LAK predicts that interstitial F in a stack with an a-HfO₂ dielectric and Ru(0001) top and bottom electrodes (N = 10.5×10¹³ cm⁻², inside the electrode at 2.7 Å from interface 1) (remark: one site in one model; only its sign was checked against measurements) has a ΔΦB,n (> 0 when the effective work function increases) of 0.04 eV. PBEsol predicts that Chevrel-phase YMo₆S₈ (R3̄, #148) (r2SCAN-optimized geometry) has an a-axis ρ₀λ figure of merit in the constant-mean-free-path approximation of 97.9 ×10⁻¹⁶ Ω m², a product of bulk resistivity and electron mean free path for current along c, with constant mean free path of 23.3 ×10⁻¹⁶ Ω m² and a resistivity times electron mean free path (same λ for all states, from the directional mean of the conductivity) of 47.3 ×10⁻¹⁶ Ω m². harmonic transition-state theory on r²SCAN+rVV10//rev-vdW-DF2 gives the elementary step Al(CH₃CH(CH₂)CH₃)(acac)_ad → Al(acac)_ad + CH₃CH(CH₂)CH₃_ad on the Al/Ni-terminated (110) face of NiAl (acac: acetylacetonate) (remark: the same calculation in rev-vdW-DF2 missed its lab check on barriers) a log10 of the forward rate coefficient in s⁻¹ at 200 °C of 2.9, a log10 of the forward rate coefficient in s⁻¹ at 300 °C of 4.7, a log10 of the forward rate coefficient in s⁻¹ at 400 °C of 5.9 and a common logarithm of the rate constant of the back reaction in s⁻¹ per site, at 300 °C and unit coverages of 9.1. transition-state theory on r²SCAN+rVV10 gives the reaction O-H* + HfCp(NMe2)3 → O-Hf(C5H5)(NMe2)2* + HNMe2 (HfCp(NMe2)3 = (cyclopentadienyl)tris(dimethylamido)hafnium) on methylated a-SiO₂ representing SiOCH, with surface densities of 2.8 nm⁻² for Si-CH₃ and 1.4 nm⁻² for OH (at a gas pressure of 10 Pa, in a 1.45 nm² simulation cell) (remark: this method missed its lab check on sticking probabilities; one patch of a glass that a learned potential made; the slab may have a lower form) a log10(net TOF / s⁻¹) at 150 °C, without competing reactions of 4.1, a log10(net TOF / s⁻¹) at 250 °C, without competing reactions of 4.0, a log10(net TOF / s⁻¹) at 350 °C, without competing reactions of 3.6 and a log10(net TOF / s⁻¹) at 450 °C, without competing reactions of 2.8. ωB97M-V/C-PCM//B3LYP-D4 predicts that acid hydrolysis of the Ge–O bond in Ge(OH)₂F-OSiH₃ (a cluster model of SiGe oxide) with aqueous H₃O⁺ (associative pathway, 3 additional explicit waters, etchant concentration 1 mol/L) (remark: this method missed its lab check; probably too high, as the hydronium must stay beside the bond) has a ΔG(separated reactants → reactant complex) at 25 °C of 40.5 kJ mol⁻¹, a G_rel of the 1st TS (forming Ge–O bond, 25 °C, zero at separated reactants) of 47.5 kJ mol⁻¹, a Gibbs free energy at 25 °C of adduct intermediate Int1 referenced to the infinitely separated reactants of 41.8 kJ mol⁻¹, a relative Gibbs energy of TS2 (2 H transfers, 25 °C, separated reactants = 0) of 57.7 kJ mol⁻¹, a free energy of intermediate 2 (an adduct) with respect to the isolated reactants at 25 °C of 53.7 kJ mol⁻¹ and a free energy at 25 °C of the third activated complex (cleavage of the Ge-O bond) with the separated reactants taken as zero of 57.3 kJ mol⁻¹. optB86b-vdW on r²SCAN geometries gives vacancy-mediated migration of Co in TiTaN₂ (I4₁/amd, #141) (atomically ordered alloy, impurity substituting for nitrogen and paired with a vacant nitrogen site) (remark: not checked against measurements; activation energies built on it missed their lab check) an activation energy for migration in three dimensions of 2.47 eV and a maximum saddle-point energy of the dopant-moving jumps, with the lowest dopant–vacancy pair as zero of 2.06 eV. PBEsol predicts that RP Sr₅Ti₄O₁₃ ((001) film at +2% biaxial strain, space group Cmc21, the ideal Ruddlesden-Popper cell's axes a ≤ b) (remark: not checked against measurements; the cell is polar, so this may be a frozen ferroelectric's response) has an ionic dipole moment per unit volume from formal charges of 19.8 μC/cm². transition-state theory on RPBE with r²SCAN+rVV10's prefactor gives a single Ir adatom at an A step (with a square microfacet) of Cu(111) (remark: the same calculation in r2SCAN+rVV10 missed its lab check on barriers; the adatom is metastable, as it's lower once it enters or rearranges the surface) a Γ_hop per path on the terrace at 25 °C of 7.3e+09 s⁻¹, a Γ_hop per path on the terrace at 100 °C of 2.3e+10 s⁻¹ and a Γ_hop per path on the terrace at 250 °C of 8.2e+10 s⁻¹. r²SCAN+rVV10 gives a free-standing (001) slab of nonpolar orthorhombic (Pbcn) HfO₂ with 6 cation layers (orientation given for a 4.9 × 5.7 × 5.2 Å bulk cell, each surface carrying 1 adsorbed H₂O per 28 Å²) (remark: the same calculation in HSE06 missed its lab check; sensitive to the arrangement of H; the k-mesh can miss a band edge) a depth of the bulk valence band maximum below the average of the two surface vacuum levels of 6.75 eV. PBEsol (partly with r²SCAN force constants) + T-matrix and Boltzmann transport gives Co on the Al site in aluminum nitride (within the relaxation time approximation at 300 K, 1 × 10^20 defects per cm^3, each with charge -1 and 3 unpaired electrons, no scattering by free carriers) (remark: the same calculation in r2SCAN missed its lab check on dopants that give free carriers; the defect's scattering is probably a little low; leaves out scattering by the defect's spin or reorientation) a phonon frequency at 50% cumulative lattice thermal conductivity of 3.2 THz and a phonon mean free path at 50% cumulative thermal conductivity of 380 nm. CCSD(T)//ωB97X-D3(BJ) predicts that the gas-phase dissociative electron attachment e⁻ + AlMe(NEtMe) → Al(NEtMe) + CH3⁻ (remark: not checked against measurements) has a 0 K thermochemical threshold energy of 1.58 eV. PBE0-D3(BJ)//ωB97X-D3(BJ) predicts that the gas-phase dissociative electron attachment e⁻ + YMeCl2 → YMeCl⁻ + Cl (remark: not checked against measurements) has a 0 K thermochemical threshold energy of 4.20 eV.